First-principles data

compound  case  theory  remark  length of the hop over the barrier [Å]  largest net move of an atom of the glass in the hop over the barrier [Å]  barrier of that single hop from its shallower side (at coarser settings) [eV]  barrier of that single hop from its deeper side (at coarser settings) [eV]
TiSi₂O₆ glass  one He atom, at one cell's bottleneck, in a ring of 2 Ti, 4 Si and 6 O atoms, centred 2 Å from the nearest atom of the undisturbed glass, closest contact He to O 2.32 Å  r2SCAN+rVV10  a learned potential made the glass  3.8  0.1  0.19  0.20
GeO₂ glass  one He atom, at one cell's bottleneck, in a ring of 7 Ge and 7 O atoms, centred 2.27 Å from the nearest atom of the undisturbed glass, closest contact He to O 2.55 Å  r2SCAN+rVV10  a learned potential made the glass  5.6  0.0  0.15  0.15
Ga₂O₃ glass  one Kr atom, at one cell's bottleneck, in a ring of 6 Ga and 6 O atoms, centred 1.96 Å from the nearest atom of the undisturbed glass, closest contact Kr to O 2.52 Å  r2SCAN+rVV10  a learned potential made the glass; bonds of the glass change; the barrier is only a lower bound for its path; a lower path may be missing  1.9  1.9  0.12  1.36
Si₂₂C₂₂O₃₃H₆₆ model of organosilicate glass (SiCOH) with a methyl-to-silicon ratio of 1  one NO molecule, one amorphous cell, at the diffusion path's bottleneck, nearest atom 2.22 Å from its center in the gas-free matrix, minimum penetrant–matrix distance O–H 2.39 Å  r2SCAN+rVV10  the glass is a bond-switching model; the search can miss sites where the gas takes an electron or reacts; the gas only turns or shifts at the saddle; the barrier is only a lower bound for its path; a lower path may be missing  0.2  0.1  0.34  0.37
La₂Si₂O₇ glass  one He atom, at one cell's bottleneck, in a ring of 4 La and 4 O atoms, centred 1.65 Å from the nearest atom of the undisturbed glass, closest contact He to O 2.08 Å  r2SCAN+rVV10  a learned potential made the glass; bonds of the glass change  5.1  0.2  0.66  0.71
MgAl₂O₄ glass  one Kr atom, at one cell's bottleneck, in a ring of 4 Al, 1 Mg and 5 O atoms, centred 1.98 Å from the nearest atom of the undisturbed glass, closest contact Kr to O 2.49 Å  r2SCAN+rVV10  a learned potential made the glass; bonds of the glass change; a lower path may be missing  3.0  1.2  1.06  2.09
HfAl₂O₅ glass  one Ar atom, at one cell's bottleneck, in a ring of 4 Al, 2 Hf and 6 O atoms, centred 1.37 Å from the nearest atom of the undisturbed glass, closest contact Ar to Al 2.30 Å  r2SCAN+rVV10  a learned potential made the glass; bonds of the glass change; the top is approximate, as no saddle converged  4.2  1.3  2.74  3.23
GeSe₂ glass  one CO2 molecule, one amorphous cell, at the diffusion path's bottleneck, nearest atom 2.62 Å from its center in the gas-free matrix, minimum penetrant–matrix distance O–Se 2.85 Å  r2SCAN+rVV10  a learned potential made the glass; the top is approximate, as no saddle converged  3.0  0.6  0.06  0.53
amorphous Si₃₆O₇₅H₆ cell representing SiO₂ with one OH per six silicon atoms  one Cl2 molecule, at one cell's bottleneck, in a ring of 10 Si and 10 O atoms, centred 1.65 Å from the nearest atom of the undisturbed glass, closest contact Cl to H 2.58 Å  r2SCAN+rVV10  the glass is a bond-switching model  8.0  0.3  1.37  1.52
bond-switching model of amorphous SiO₂ at normal density  one HCl molecule, at one cell's bottleneck, in a ring of 7 Si and 7 O atoms, centred 2.13 Å from the nearest atom of the undisturbed glass, closest contact H to O 1.65 Å  r2SCAN+rVV10  the glass is a bond-switching model  5.5  0.2  1.66  1.85
ZrSiO₄ glass  one N2 molecule, at one cell's bottleneck, in a ring of 5 Zr, 4 Si and 9 O atoms, centred 1.87 Å from the nearest atom of the undisturbed glass, closest contact N to O 2.45 Å  r2SCAN+rVV10  a learned potential made the glass; bonds of the glass change  4.9  0.2  0.87  0.89
MgSiO₃ glass  one N2 molecule, one amorphous cell, at the diffusion path's bottleneck, nearest atom 1.95 Å from its center in the gas-free matrix, minimum penetrant–matrix distance N–O 2.28 Å  r2SCAN+rVV10  a learned potential made the glass; bonds of the glass change; a lower path may be missing  0.8  1.3  0.89  1.62